| crystal | space group | system | theory | remark | site energy at 0.1 Å from the fault center toward the anion face, next to 3 Si and 3 C [eV] |
|---|---|---|---|---|---|
| SiC | P63mc | interstitial He at the quadruple Shockley stacking fault (4,4) on (0001), 4H polytype, Zhdanov numbers counted towards the Si face, charge 0, relative to its lowest site in the bulk | HSE06 on r2SCAN geometries (VASP) | not checked against measurements | -0.004 |